DFT results

According to GGA-PBEsol, a neutral lutetium monovacancy ($\mathrm{V_{Lu}}$) in LuO$_{6}$Sc$_{2}$Y (space group R3) (40-site supercell) has a net μ$_{spin}$ per cell of 3 μB and a largest atomic spin magnetic moment of 0.433 μB.
According to HSE, a neutral phosphorus monovacancy ($\mathrm{V_{P}}$) in NaPRb$_{2}$ (space group P6$_{3}$/mmc) (32-site supercell) (remark: doubtful) has a net μ$_{spin}$ per cell of 0.500 μB and a largest atomic spin magnetic moment of 0.008 μB.
At the WC level, oxygen replacing nitrogen ($\mathrm{O_{N}}$) in trilithium nitride (Li$_{3}$N) (space group P6/mmm) (substitution level 1/8) (remark: doubtful: the moment doesn't fit the electron count, so bands are partly filled on this k-mesh) shows a net μ$_{spin}$ per cell of 0.703 μB and a largest atomic spin magnetic moment of 0.011 μB.
At the r²SCAN level, chlorine replacing sulfur ($\mathrm{Cl_{S}}$) (site 1 of 8) in BeCdS$_{4}$Zn$_{2}$ (space group Cm) (substitution level 1/16) (remark: doubtful: the moment doesn't fit the electron count, so bands are partly filled on this k-mesh) shows a net μ$_{spin}$ per cell of 0.778 μB and a largest atomic spin magnetic moment of 0.082 μB.